DFT results

At the r2SCAN meta-GGA level, an O atom (bonded to 1 In, 1 Ga and 1 Zn; 3.37 Å from the defect) at an O vacancy (charge +2; the missing O was bonded to 1 In, 1 Ga and 1 Zn; nearest metals Ga at 2.1 Å, In at 2.4 Å, Zn at 2.4 Å, Zn at 2.8 Å and In at 3.2 Å) in reduced-density amorphous InGaZnO4 (ρ = 5.24 g cm⁻³) (remark: such values missed their lab check; a learned potential made the glass) shows a nuclear quadrupole coupling constant C_Q of ¹⁷O of 5.15 MHz and an asymmetry η_Q of the quadrupole coupling tensor of 0.36.